Computed values

- body-centered cubic SF6, at 4 GPa: HSE06+D3 theoretical smallest direct gap 9.447 eV
- ordered Zr0.25Ti0.75Te2 (R-3m), -1.5% uniaxial strain along [1-100]: r2SCAN+D3(BJ) volume 28.8 Å³/atom